First-principles data

Compound; System; Theory; Hirshfeld atomic charge of Zr [e]; Unpaired spin population on zirconium from Hirshfeld analysis
gaseous ZrPh(OMe)3⁺; doublet, rearranged, cation of: trimethoxo(phenyl)zirconium; ωB97X-D3(BJ); 0.79; 0.01